DFT results

In₃Al₂P₂Bi₃ in R3m by HSE06 => average volume per atom 30.4 Å3/atom
RhCu7 in Fm-3m by r2SCAN => average volume per atom 11.8 Å3/atom
SrAg₂Te₂ in Fmmm by r2SCAN => average volume per atom 27.9 Å3/atom
Ru₅Ge in P2/m, +2% uniaxial deformation along [010] by SOGGA => average volume per atom 13.5 Å3/atom